Calculated properties

[r2SCAN] zinc-blende ZnS (F-43m), Na on Zn's site next to interstitial H, charge 0, C3v symmetry, atom: the defect's Na, with 6 S, 1 H and 3 Zn as neighbours: single-atom (Einstein) wavenumber (stiffest axis, with all other atoms held) = 279 cm-1, single-atom (Einstein) wavenumber (middle axis, with all other atoms held) = 278 cm-1, single-atom (Einstein) wavenumber (softest axis, with all other atoms held) = 163 cm-1